Relaxed structures from a DFT study of Au on Nb's site at the 1/2⟨111⟩ edge dislocation in Nb (Im-3m)

They can include metastable forms and reference structures, such as a clean host or a free molecule. Learned potentials proposed many of the starting structures, and made any amorphous part.

The defect in the dipole's cell (AuNb413), relaxed in PBEsol with the first 233 atoms held:
414
Lattice="32.6508 0 0 0.5205 27.8185 -2.6723 0 0 8.0168" pbc="T T T"
Nb 3.41 17.716 -1.375
Nb 6.192 17.789 -1.361
Nb 11.954 26.943 -1.353
Nb 9.033 27.004 -1.351
Nb 8.995 17.804 -1.336
Nb 3.279 22.367 -1.34
Nb 6.155 22.422 -1.344
Nb 9.017 22.437 -1.348
Nb 32.827 26.71 -1.335
Nb 3.171 26.859 -1.346
Nb 6.121 26.969 -1.348
Nb 3.302 5.685 -0.053
Nb 6.39 5.885 -0.086
Nb 30.233 0.993 -0.014
Nb 0.581 1.146 -0.026
Nb 15.481 1.141 0.003
Nb 3.584 1.307 -0.032
Nb 12.477 1.31 0.004
Nb 6.557 1.438 -0.029
Nb 9.505 1.443 -0.002
Nb 21.5 5.403 -0.008
Nb 24.36 5.384 -0.013
Nb 27.224 5.407 -0.016
Nb 18.624 5.462 0.002
Nb 30.104 5.469 -0.021
Nb 0.351 5.561 -0.037
Nb 15.724 5.557 0.021
Nb 12.765 5.692 0.037
Nb 29.946 10.129 0.016
Nb 32.67 10.267 0.012
Nb 2.693 10.448 0
Nb 13.425 10.468 -0.014
Nb 5.356 10.669 -0.003
Nb 10.761 10.688 -0.009
Nb 8.059 10.792 -0.005
Nb 2.559 15.285 -0.034
Nb 5.293 15.411 -0.029
Nb 10.831 15.423 0.014
Nb 8.061 15.461 -0.008
Nb 2.405 20.04 -0.023
Nb 5.227 20.105 -0.019
Nb 8.063 20.132 -0.009
Nb 10.899 20.116 -0.001
Nb 2.25 24.59 0.007
Nb 5.172 24.683 -0.001
Nb 8.065 24.728 -0.011
Nb 10.952 24.707 -0.021
Nb 9.659 5.895 0.06
Nb 4.67 8.166 1.25
Nb 7.227 8.385 1.241
Nb 20.5 3.145 1.339
Nb 23.394 3.094 1.328
Nb 26.281 3.11 1.319
Nb 17.57 3.249 1.349
Nb 29.187 3.184 1.31
Nb 32.135 3.3 1.299
Nb 2.482 3.455 1.286
Nb 5.515 3.633 1.29
Nb 8.533 3.694 1.328
Nb 20.587 7.726 1.312
Nb 23.418 7.691 1.316
Nb 26.255 7.699 1.328
Nb 29.085 7.746 1.334
Nb 17.778 7.8 1.318
Nb 31.895 7.833 1.331
Nb 15.009 7.916 1.344
Nb 2.006 7.959 1.305
Nb 1.711 12.812 1.332
Nb 4.395 12.996 1.317
Nb 12.624 12.958 1.338
Nb 7.131 13.103 1.322
Nb 9.905 13.091 1.343
Nb 1.579 17.634 1.296
Nb 4.333 17.747 1.3
Nb 7.125 17.8 1.319
Nb 9.928 17.796 1.343
Nb 1.353 22.313 1.34
Nb 4.239 22.39 1.33
Nb 7.11 22.431 1.327
Nb 9.97 22.432 1.323
Nb 1.178 26.762 1.334
Nb 4.16 26.903 1.324
Nb 12.938 26.906 1.319
Nb 7.095 26.991 1.324
Nb 10.002 26.994 1.32
Nb 14.587 3.4 1.363
Nb 11.556 3.588 1.361
Nb 12.324 8.103 1.392
Nb 9.76 8.363 1.449
Nb 1.583 1.199 2.643
Nb 4.579 1.356 2.639
Nb 7.54 1.46 2.65
Nb 31.067 5.497 2.647
Nb 1.327 5.598 2.631
Nb 4.307 5.744 2.611
Nb 7.445 5.911 2.619
Nb 0.761 15.171 2.644
Nb 3.465 15.334 2.638
Nb 6.213 15.436 2.649
Nb 3.344 20.066 2.65
Nb 11.918 24.685 2.648
Nb 31.23 1.042 2.654
Nb 13.477 1.254 2.675
Nb 10.491 1.409 2.674
Nb 19.585 5.438 2.669
Nb 22.454 5.392 2.662
Nb 25.314 5.388 2.658
Nb 28.182 5.424 2.655
Nb 16.697 5.521 2.687
Nb 13.761 5.641 2.702
Nb 10.708 5.841 2.738
Nb 30.86 10.171 2.688
Nb 0.913 10.322 2.68
Nb 14.311 10.4 2.653
Nb 3.578 10.52 2.668
Nb 11.655 10.622 2.663
Nb 6.257 10.727 2.669
Nb 8.96 10.781 2.669
Nb 11.748 15.392 2.689
Nb 8.987 15.458 2.673
Nb 6.172 20.118 2.656
Nb 9.008 20.131 2.667
Nb 32.925 24.504 2.688
Nb 3.228 24.626 2.676
Nb 6.139 24.705 2.668
Nb 9.026 24.729 2.659
Nb 5.519 8.267 3.889
Nb 21.468 3.121 4.008
Nb 24.356 3.092 3.997
Nb 27.246 3.13 3.988
Nb 18.552 3.208 4.018
Nb 30.165 3.218 3.98
Nb 0.478 3.348 3.967
Nb 15.587 3.345 4.031
Nb 3.492 3.516 3.958
Nb 12.568 3.525 4.036
Nb 6.523 3.672 3.973
Nb 9.539 3.677 4.014
Nb 21.529 7.71 3.985
Nb 24.364 7.689 3.992
Nb 27.2 7.711 4.003
Nb 18.711 7.77 3.987
Nb 30.025 7.771 4.008
Nb 0.172 7.871 3.996
Nb 15.926 7.873 4.006
Nb 2.905 8.016 3.965
Nb 13.208 8.029 4.043
Nb 8.07 8.384 3.988
Nb 32.579 12.689 4.011
Nb 2.602 12.876 4
Nb 5.299 13.046 3.986
Nb 8.057 13.111 4.001
Nb 10.819 13.059 4.019
Nb 2.492 17.678 3.969
Nb 5.261 17.772 3.977
Nb 8.06 17.805 4
Nb 10.86 17.782 4.021
Nb 2.317 22.342 4.008
Nb 5.198 22.408 4.001
Nb 8.063 22.436 3.999
Nb 10.923 22.423 3.994
Nb 31.825 26.657 4.012
Nb 2.176 26.812 4.002
Nb 5.144 26.94 3.997
Nb 13.928 26.86 3.991
Nb 8.065 27.003 3.995
Nb 10.976 26.972 3.992
Nb 10.613 8.295 4.126
Nb 29.24 0.946 5.333
Nb 32.231 1.093 5.322
Nb 14.479 1.197 5.348
Nb 2.585 1.254 5.315
Nb 5.571 1.402 5.312
Nb 11.483 1.362 5.349
Nb 8.523 1.462 5.334
Nb 20.543 5.418 5.339
Nb 23.407 5.386 5.333
Nb 26.268 5.395 5.329
Nb 29.142 5.445 5.326
Nb 32.032 5.528 5.313
Nb 2.31 5.639 5.299
Nb 5.342 5.82 5.266
Nb 15.199 10.337 5.321
Nb 1.804 10.383 5.349
Nb 12.541 10.544 5.335
Nb 4.464 10.599 5.34
Nb 9.86 10.743 5.339
Nb 7.158 10.771 5.339
Nb 1.658 15.23 5.313
Nb 4.376 15.377 5.312
Nb 7.136 15.454 5.328
Nb 1.47 20.009 5.324
Nb 4.285 20.088 5.324
Nb 7.117 20.128 5.332
Nb 9.954 20.126 5.343
Nb 4.203 24.656 5.346
Nb 7.102 24.72 5.337
Nb 9.988 24.722 5.328
Nb 17.661 5.49 5.352
Nb 14.746 5.596 5.37
Nb 11.752 5.76 5.393
Nb 8.58 5.912 5.356
Nb 31.768 10.217 5.36
Nb 9.91 15.445 5.353
Nb 1.266 24.55 5.356
Nb 31.147 3.257 6.648
Nb 1.477 3.4 6.634
Nb 4.504 3.579 6.631
Nb 3.794 8.084 6.621
Nb 6.368 8.347 6.551
Nb 22.432 3.104 6.676
Nb 25.318 3.097 6.667
Nb 19.529 3.174 6.687
Nb 28.215 3.155 6.657
Nb 16.581 3.294 6.699
Nb 13.58 3.459 6.709
Nb 10.547 3.64 6.699
Nb 7.53 3.692 6.659
Nb 19.647 7.746 6.658
Nb 22.473 7.699 6.658
Nb 25.31 7.691 6.669
Nb 28.143 7.726 6.677
Nb 16.848 7.834 6.669
Nb 30.961 7.8 6.679
Nb 1.093 7.912 6.66
Nb 14.101 7.968 6.701
Nb 8.903 8.386 6.742
Nb 0.82 12.751 6.68
Nb 3.497 12.938 6.667
Nb 11.725 13.014 6.689
Nb 6.211 13.083 6.66
Nb 8.982 13.107 6.681
Nb 11.458 8.194 6.768
Nb 22.567 17.086 -1.364
Nb 25.261 17.085 -1.362
Nb 27.959 17.231 -1.359
Nb 19.889 17.283 -1.354
Nb 30.626 17.422 -1.369
Nb 0.669 17.585 -1.376
Nb 23.939 21.881 -1.353
Nb 20.716 22.029 -1.406
Nb 17.676 22.235 -1.38
Nb 11.878 22.415 -1.352
Nb 14.752 22.354 -1.362
Nb 20.939 26.442 -1.353
Nb 17.945 26.636 -1.36
Nb 14.934 26.81 -1.355
Nb 17.222 17.494 -1.338
Nb 14.532 17.652 -1.319
Nb 11.783 17.76 -1.319
Nb 27.142 22.013 -1.299
Nb 30.137 22.167 -1.319
Nb 33.045 22.278 -1.329
Nb 23.887 26.348 -1.327
Nb 26.837 26.419 -1.314
Nb 29.827 26.561 -1.323
Nb 21.758 19.507 -0.186
Nb 19.197 19.793 -0.056
Nb 21.437 0.849 0.002
Nb 24.343 0.814 0
Nb 27.267 0.875 -0.006
Nb 18.49 0.971 0.001
Nb 21.578 10.045 -0.04
Nb 24.375 10.02 -0.021
Nb 27.174 10.044 0.002
Nb 18.809 10.134 -0.044
Nb 16.092 10.276 -0.032
Nb 24.402 14.697 -0.043
Nb 21.627 14.78 -0.039
Nb 27.137 14.783 -0.016
Nb 18.911 14.923 -0.028
Nb 29.832 14.935 -0.02
Nb 16.248 15.128 -0.003
Nb 32.512 15.115 -0.027
Nb 13.56 15.299 0.013
Nb 29.528 19.794 0.005
Nb 32.262 19.929 -0.016
Nb 16.481 19.964 -0.028
Nb 13.707 20.065 0.002
Nb 22.885 24.104 -0.008
Nb 25.919 24.14 0.023
Nb 19.863 24.283 -0.041
Nb 28.947 24.307 0.03
Nb 16.841 24.489 -0.045
Nb 31.943 24.463 0.02
Nb 13.867 24.633 -0.032
Nb 24.301 19.437 0.102
Nb 26.876 19.583 0.076
Nb 20.697 12.441 1.287
Nb 23.456 12.371 1.305
Nb 26.229 12.387 1.326
Nb 28.974 12.48 1.339
Nb 17.976 12.58 1.298
Nb 31.681 12.633 1.339
Nb 15.297 12.764 1.315
Nb 23.469 17.021 1.289
Nb 26.165 17.133 1.308
Nb 20.757 17.205 1.311
Nb 28.854 17.297 1.307
Nb 18.112 17.428 1.329
Nb 31.52 17.48 1.301
Nb 15.427 17.602 1.344
Nb 21.753 21.906 1.273
Nb 18.658 22.191 1.276
Nb 15.714 22.327 1.297
Nb 12.832 22.399 1.317
Nb 21.926 26.39 1.325
Nb 18.952 26.564 1.315
Nb 30.831 26.613 1.346
Nb 15.937 26.753 1.317
Nb 12.702 17.732 1.355
Nb 25.123 21.938 1.357
Nb 28.173 22.085 1.364
Nb 31.106 22.208 1.351
Nb 24.863 26.353 1.355
Nb 27.831 26.464 1.355
Nb 22.508 10.033 2.637
Nb 19.727 10.1 2.627
Nb 16.99 10.226 2.634
Nb 22.543 14.748 2.629
Nb 25.306 14.737 2.649
Nb 19.819 14.883 2.636
Nb 30.724 14.995 2.649
Au 22.603 19.361 2.568
Nb 19.977 19.725 2.579
Nb 17.357 19.922 2.643
Nb 20.89 24.189 2.627
Nb 17.84 24.428 2.628
Nb 14.849 24.594 2.638
Nb 22.409 0.823 2.675
Nb 25.313 0.824 2.67
Nb 19.481 0.92 2.675
Nb 28.249 0.909 2.666
Nb 16.491 1.08 2.676
Nb 25.308 10.022 2.66
Nb 28.101 10.071 2.68
Nb 28.035 14.829 2.656
Nb 17.136 15.064 2.662
Nb 14.459 15.245 2.682
Nb 27.779 19.665 2.713
Nb 30.422 19.841 2.671
Nb 0.54 19.969 2.653
Nb 14.64 20.037 2.67
Nb 11.835 20.105 2.674
Nb 23.896 24.093 2.683
Nb 26.928 24.197 2.704
Nb 29.948 24.365 2.703
Nb 25.231 19.487 2.767
Nb 22.836 21.904 3.945
Nb 19.653 22.118 3.938
Nb 21.613 12.411 3.96
Nb 24.38 12.369 3.983
Nb 27.147 12.41 4.002
Nb 18.879 12.53 3.961
Nb 29.881 12.525 4.013
Nb 16.19 12.703 3.981
Nb 13.517 12.893 4.001
Nb 21.664 17.125 3.996
Nb 24.391 17.06 3.974
Nb 27.066 17.171 3.98
Nb 18.997 17.364 3.993
Nb 29.739 17.358 3.981
Nb 16.322 17.549 4.016
Nb 32.419 17.534 3.97
Nb 13.621 17.695 4.028
Nb 29.148 22.128 4.041
Nb 32.078 22.241 4.02
Nb 16.68 22.291 3.974
Nb 13.793 22.38 3.987
Nb 22.906 26.366 4.005
Nb 25.847 26.382 4.031
Nb 19.949 26.502 3.989
Nb 28.825 26.51 4.024
Nb 16.941 26.694 3.986
Nb 26.106 21.952 4.062
Nb 20.94 19.626 5.152
Nb 23.374 0.813 5.344
Nb 26.286 0.846 5.338
Nb 20.461 0.878 5.348
Nb 17.494 1.021 5.347
Nb 23.44 10.021 5.315
Nb 26.241 10.03 5.339
Nb 20.649 10.071 5.301
Nb 17.895 10.176 5.303
Nb 23.458 14.737 5.308
Nb 26.231 14.742 5.33
Nb 20.709 14.799 5.317
Nb 28.935 14.88 5.326
Nb 18.025 15.001 5.327
Nb 31.618 15.052 5.319
Nb 15.353 15.186 5.348
Nb 23.512 19.427 5.319
Nb 18.301 19.86 5.298
Nb 31.345 19.886 5.334
Nb 15.559 20.006 5.342
Nb 12.773 20.088 5.349
Nb 21.892 24.16 5.323
Nb 18.857 24.352 5.304
Nb 15.843 24.545 5.306
Nb 12.889 24.663 5.317
Nb 29.026 10.096 5.356
Nb 12.654 15.349 5.361
Nb 26.045 19.502 5.435
Nb 28.641 19.727 5.381
Nb 24.902 24.117 5.354
Nb 27.934 24.246 5.378
Nb 30.948 24.412 5.371
Nb 22.532 12.386 6.638
Nb 19.783 12.479 6.631
Nb 17.08 12.64 6.647
Nb 25.305 12.37 6.663
Nb 28.063 12.441 6.679
Nb 30.783 12.576 6.685
Nb 14.408 12.827 6.666

The defect in the dipole's cell (AuNb413), relaxed in PBEsol with the first 234 atoms held:
414
Lattice="32.6508 0 0 0.5205 27.8185 -2.6723 0 0 8.0168" pbc="T T T"
Nb 3.41 17.716 -1.375
Nb 6.192 17.789 -1.361
Nb 11.879 22.409 -1.353
Nb 14.924 26.809 -1.356
Nb 11.954 26.943 -1.353
Nb 9.033 27.004 -1.351
Nb 8.995 17.804 -1.336
Nb 11.789 17.762 -1.32
Nb 3.279 22.367 -1.34
Nb 6.155 22.422 -1.344
Nb 9.017 22.437 -1.348
Nb 32.827 26.71 -1.335
Nb 3.171 26.859 -1.346
Nb 6.121 26.969 -1.348
Nb 3.302 5.685 -0.053
Nb 6.39 5.885 -0.086
Nb 30.233 0.993 -0.014
Nb 0.581 1.146 -0.026
Nb 15.481 1.141 0.003
Nb 3.584 1.307 -0.032
Nb 12.477 1.31 0.004
Nb 6.557 1.438 -0.029
Nb 9.505 1.443 -0.002
Nb 21.5 5.403 -0.008
Nb 24.36 5.384 -0.013
Nb 27.224 5.407 -0.016
Nb 18.624 5.462 0.002
Nb 30.104 5.469 -0.021
Nb 0.351 5.561 -0.037
Nb 15.724 5.557 0.021
Nb 12.765 5.692 0.037
Nb 16.091 10.279 -0.03
Nb 32.67 10.267 0.012
Nb 2.693 10.448 0
Nb 13.425 10.468 -0.014
Nb 5.356 10.669 -0.003
Nb 10.761 10.688 -0.009
Nb 8.059 10.792 -0.005
Nb 2.559 15.285 -0.034
Nb 5.293 15.411 -0.029
Nb 10.831 15.423 0.014
Nb 8.061 15.461 -0.008
Nb 2.405 20.04 -0.023
Nb 5.227 20.105 -0.019
Nb 8.063 20.132 -0.009
Nb 10.899 20.116 -0.001
Nb 2.25 24.59 0.007
Nb 5.172 24.683 -0.001
Nb 8.065 24.728 -0.011
Nb 10.952 24.707 -0.021
Nb 9.659 5.895 0.06
Nb 4.67 8.166 1.25
Nb 7.227 8.385 1.241
Nb 20.5 3.145 1.339
Nb 23.394 3.094 1.328
Nb 26.281 3.11 1.319
Nb 17.57 3.249 1.349
Nb 29.187 3.184 1.31
Nb 32.135 3.3 1.299
Nb 2.482 3.455 1.286
Nb 5.515 3.633 1.29
Nb 8.533 3.694 1.328
Nb 20.587 7.726 1.312
Nb 23.418 7.691 1.316
Nb 26.255 7.699 1.328
Nb 29.085 7.746 1.334
Nb 17.778 7.8 1.318
Nb 31.895 7.833 1.331
Nb 15.009 7.916 1.344
Nb 2.006 7.959 1.305
Nb 1.711 12.812 1.332
Nb 4.395 12.996 1.317
Nb 12.624 12.958 1.338
Nb 7.131 13.103 1.322
Nb 9.905 13.091 1.343
Nb 4.333 17.747 1.3
Nb 7.125 17.8 1.319
Nb 9.928 17.796 1.343
Nb 4.239 22.39 1.33
Nb 7.11 22.431 1.327
Nb 9.97 22.432 1.323
Nb 1.178 26.762 1.334
Nb 4.16 26.903 1.324
Nb 12.938 26.906 1.319
Nb 7.095 26.991 1.324
Nb 10.002 26.994 1.32
Nb 14.587 3.4 1.363
Nb 11.556 3.588 1.361
Nb 12.324 8.103 1.392
Nb 9.76 8.363 1.449
Nb 1.583 1.199 2.643
Nb 4.579 1.356 2.639
Nb 7.54 1.46 2.65
Nb 31.067 5.497 2.647
Nb 1.327 5.598 2.631
Nb 4.307 5.744 2.611
Nb 7.445 5.911 2.619
Nb 3.465 15.334 2.638
Nb 6.213 15.436 2.649
Nb 3.344 20.066 2.65
Nb 11.918 24.685 2.648
Nb 31.23 1.042 2.654
Nb 16.484 1.085 2.673
Nb 13.477 1.254 2.675
Nb 10.491 1.409 2.674
Nb 19.585 5.438 2.669
Nb 22.454 5.392 2.662
Nb 25.314 5.388 2.658
Nb 28.182 5.424 2.655
Nb 16.697 5.521 2.687
Nb 13.761 5.641 2.702
Nb 10.708 5.841 2.738
Nb 30.86 10.171 2.688
Nb 0.913 10.322 2.68
Nb 14.311 10.4 2.653
Nb 3.578 10.52 2.668
Nb 11.655 10.622 2.663
Nb 6.257 10.727 2.669
Nb 8.96 10.781 2.669
Nb 11.748 15.392 2.689
Nb 8.987 15.458 2.673
Nb 6.172 20.118 2.656
Nb 9.008 20.131 2.667
Nb 11.842 20.102 2.672
Nb 3.228 24.626 2.676
Nb 6.139 24.705 2.668
Nb 9.026 24.729 2.659
Nb 5.519 8.267 3.889
Nb 21.468 3.121 4.008
Nb 24.356 3.092 3.997
Nb 27.246 3.13 3.988
Nb 18.552 3.208 4.018
Nb 30.165 3.218 3.98
Nb 0.478 3.348 3.967
Nb 15.587 3.345 4.031
Nb 3.492 3.516 3.958
Nb 12.568 3.525 4.036
Nb 6.523 3.672 3.973
Nb 9.539 3.677 4.014
Nb 21.529 7.71 3.985
Nb 24.364 7.689 3.992
Nb 27.2 7.711 4.003
Nb 18.711 7.77 3.987
Nb 30.025 7.771 4.008
Nb 0.172 7.871 3.996
Nb 15.926 7.873 4.006
Nb 2.905 8.016 3.965
Nb 13.208 8.029 4.043
Nb 8.07 8.384 3.988
Nb 2.602 12.876 4
Nb 13.518 12.897 4.004
Nb 5.299 13.046 3.986
Nb 8.057 13.111 4.001
Nb 10.819 13.059 4.019
Nb 2.492 17.678 3.969
Nb 5.261 17.772 3.977
Nb 8.06 17.805 4
Nb 10.86 17.782 4.021
Nb 2.317 22.342 4.008
Nb 5.198 22.408 4.001
Nb 8.063 22.436 3.999
Nb 10.923 22.423 3.994
Nb 2.176 26.812 4.002
Nb 5.144 26.94 3.997
Nb 13.928 26.86 3.991
Nb 8.065 27.003 3.995
Nb 10.976 26.972 3.992
Nb 10.613 8.295 4.126
Nb 29.24 0.946 5.333
Nb 32.231 1.093 5.322
Nb 14.479 1.197 5.348
Nb 2.585 1.254 5.315
Nb 5.571 1.402 5.312
Nb 11.483 1.362 5.349
Nb 8.523 1.462 5.334
Nb 20.543 5.418 5.339
Nb 23.407 5.386 5.333
Nb 26.268 5.395 5.329
Nb 29.142 5.445 5.326
Nb 32.032 5.528 5.313
Nb 2.31 5.639 5.299
Nb 5.342 5.82 5.266
Nb 15.199 10.337 5.321
Nb 1.804 10.383 5.349
Nb 12.541 10.544 5.335
Nb 4.464 10.599 5.34
Nb 9.86 10.743 5.339
Nb 7.158 10.771 5.339
Nb 1.658 15.23 5.313
Nb 4.376 15.377 5.312
Nb 7.136 15.454 5.328
Nb 4.285 20.088 5.324
Nb 7.117 20.128 5.332
Nb 9.954 20.126 5.343
Nb 4.203 24.656 5.346
Nb 7.102 24.72 5.337
Nb 9.988 24.722 5.328
Nb 12.888 24.658 5.317
Nb 17.661 5.49 5.352
Nb 14.746 5.596 5.37
Nb 11.752 5.76 5.393
Nb 8.58 5.912 5.356
Nb 31.768 10.217 5.36
Nb 9.91 15.445 5.353
Nb 12.66 15.353 5.362
Nb 1.266 24.55 5.356
Nb 31.147 3.257 6.648
Nb 1.477 3.4 6.634
Nb 4.504 3.579 6.631
Nb 3.794 8.084 6.621
Nb 6.368 8.347 6.551
Nb 22.432 3.104 6.676
Nb 25.318 3.097 6.667
Nb 19.529 3.174 6.687
Nb 28.215 3.155 6.657
Nb 16.581 3.294 6.699
Nb 13.58 3.459 6.709
Nb 10.547 3.64 6.699
Nb 7.53 3.692 6.659
Nb 19.647 7.746 6.658
Nb 22.473 7.699 6.658
Nb 25.31 7.691 6.669
Nb 28.143 7.726 6.677
Nb 16.848 7.834 6.669
Nb 30.961 7.8 6.679
Nb 1.093 7.912 6.66
Nb 14.101 7.968 6.701
Nb 8.903 8.386 6.742
Nb 0.82 12.751 6.68
Nb 3.497 12.938 6.667
Nb 11.725 13.014 6.689
Nb 6.211 13.083 6.66
Nb 8.982 13.107 6.681
Nb 11.458 8.194 6.768
Nb 25.296 17.072 -1.367
Nb 27.96 17.231 -1.366
Nb 30.632 17.418 -1.368
Nb 0.671 17.584 -1.378
Nb 23.874 21.87 -1.371
Nb 20.638 22.065 -1.404
Nb 17.648 22.25 -1.371
Nb 14.753 22.351 -1.361
Nb 20.941 26.452 -1.359
Nb 17.939 26.64 -1.361
Nb 22.566 17.067 -1.338
Nb 19.891 17.302 -1.346
Nb 17.223 17.496 -1.329
Nb 14.538 17.654 -1.317
Nb 27.128 22.01 -1.295
Nb 30.134 22.173 -1.312
Nb 33.046 22.277 -1.331
Nb 23.888 26.344 -1.338
Nb 26.832 26.408 -1.317
Nb 29.821 26.557 -1.325
Nb 21.811 19.545 -0.199
Nb 19.208 19.804 -0.051
Nb 21.441 0.847 0
Nb 24.345 0.81 -0.005
Nb 27.264 0.871 -0.009
Nb 18.49 0.971 -0.001
Nb 21.575 10.048 -0.039
Nb 24.373 10.016 -0.02
Nb 27.172 10.044 0.002
Nb 18.807 10.134 -0.042
Nb 29.945 10.132 0.013
Nb 24.379 14.726 -0.025
Nb 21.615 14.753 -0.02
Nb 27.142 14.773 -0.011
Nb 18.92 14.942 -0.017
Nb 29.831 14.936 -0.022
Nb 16.249 15.128 0.001
Nb 32.511 15.112 -0.028
Nb 13.561 15.303 0.015
Nb 24.365 19.422 0.04
Nb 29.539 19.789 0.019
Nb 32.267 19.929 -0.019
Nb 16.486 19.967 -0.005
Nb 13.711 20.063 0.003
Nb 22.891 24.12 -0.019
Nb 25.902 24.133 0.014
Nb 19.855 24.292 -0.041
Nb 28.936 24.3 0.03
Nb 16.83 24.496 -0.042
Nb 31.943 24.463 0.02
Nb 13.863 24.63 -0.03
Nb 26.904 19.572 0.065
Nb 20.693 12.44 1.291
Nb 23.454 12.369 1.306
Nb 26.226 12.383 1.33
Nb 28.974 12.479 1.338
Nb 17.976 12.585 1.301
Nb 31.681 12.632 1.338
Nb 15.299 12.766 1.317
Nb 23.471 17.052 1.314
Nb 26.167 17.119 1.308
Nb 20.784 17.219 1.327
Nb 28.851 17.298 1.309
Nb 18.12 17.437 1.336
Nb 31.521 17.479 1.299
Nb 1.578 17.632 1.295
Nb 21.731 21.961 1.261
Nb 18.651 22.19 1.294
Nb 31.114 22.21 1.346
Nb 1.359 22.312 1.337
Nb 15.713 22.32 1.307
Nb 12.835 22.396 1.319
Nb 24.869 26.346 1.346
Nb 21.927 26.398 1.317
Nb 18.943 26.581 1.309
Nb 30.827 26.611 1.345
Nb 15.931 26.757 1.315
Nb 15.443 17.606 1.352
Nb 12.708 17.732 1.355
Nb 25.012 21.883 1.36
Nb 28.149 22.069 1.359
Nb 27.828 26.458 1.354
Nb 22.639 19.45 2.513
Nb 22.507 10.029 2.639
Nb 19.726 10.098 2.629
Nb 16.989 10.226 2.637
Nb 22.542 14.749 2.642
Nb 25.32 14.7 2.639
Nb 19.809 14.868 2.645
Nb 30.725 14.994 2.649
Nb 0.757 15.174 2.642
Nb 20.097 19.731 2.611
Nb 17.403 19.92 2.641
Nb 0.54 19.969 2.65
Nb 20.864 24.225 2.632
Nb 17.831 24.437 2.624
Nb 14.845 24.593 2.638
Nb 22.412 0.825 2.671
Nb 25.314 0.821 2.667
Nb 19.48 0.924 2.67
Nb 28.249 0.908 2.663
Nb 25.308 10.022 2.661
Nb 28.102 10.065 2.68
Nb 28.041 14.827 2.656
Nb 17.143 15.069 2.668
Nb 14.463 15.247 2.683
Nb 27.754 19.66 2.718
Nb 30.437 19.849 2.663
Nb 14.642 20.034 2.674
Nb 23.881 24.09 2.667
Nb 26.916 24.174 2.695
Nb 29.947 24.36 2.699
Nb 32.934 24.51 2.686
Nb 25.176 19.449 2.815
Nb 19.64 22.143 3.949
Nb 21.611 12.41 3.966
Nb 24.379 12.365 3.989
Nb 27.147 12.409 4.007
Nb 18.877 12.531 3.971
Nb 29.88 12.525 4.013
Nb 16.189 12.704 3.984
Nb 32.575 12.693 4.009
Nb 24.378 17.013 3.966
Nb 21.655 17.146 3.994
Nb 27.07 17.179 3.978
Nb 19.009 17.368 4.004
Nb 29.746 17.361 3.975
Nb 32.418 17.533 3.969
Nb 16.334 17.552 4.015
Nb 13.623 17.696 4.028
Nb 22.787 21.866 3.956
Nb 26.141 21.964 4.041
Nb 29.166 22.134 4.027
Nb 32.081 22.247 4.017
Nb 16.681 22.289 3.966
Nb 13.791 22.374 3.986
Nb 22.91 26.359 3.997
Nb 25.846 26.369 4.026
Nb 19.948 26.511 3.984
Nb 28.824 26.507 4.023
Nb 16.936 26.698 3.986
Nb 31.831 26.664 4.014
Nb 20.872 19.658 5.238
Nb 23.38 0.811 5.342
Nb 26.287 0.841 5.338
Nb 20.464 0.882 5.344
Nb 17.49 1.026 5.345
Nb 23.44 10.023 5.318
Nb 26.241 10.03 5.341
Nb 20.649 10.07 5.302
Nb 17.895 10.181 5.304
Nb 23.461 14.727 5.315
Nb 20.721 14.832 5.312
Nb 26.222 14.754 5.33
Nb 28.935 14.88 5.326
Nb 18.032 15.006 5.334
Nb 31.617 15.054 5.319
Au 23.49 19.309 5.288
Nb 18.275 19.874 5.312
Nb 31.34 19.888 5.332
Nb 1.473 20.005 5.321
Nb 15.573 20.001 5.341
Nb 12.775 20.085 5.346
Nb 21.887 24.142 5.302
Nb 18.835 24.373 5.298
Nb 15.832 24.55 5.306
Nb 29.024 10.099 5.357
Nb 15.359 15.19 5.351
Nb 26.112 19.528 5.44
Nb 28.671 19.736 5.364
Nb 24.89 24.089 5.36
Nb 27.93 24.242 5.373
Nb 30.948 24.417 5.37
Nb 22.531 12.386 6.642
Nb 19.783 12.484 6.635
Nb 25.303 12.372 6.668
Nb 28.062 12.44 6.68
Nb 17.083 12.644 6.651
Nb 30.783 12.576 6.684
Nb 14.409 12.83 6.668
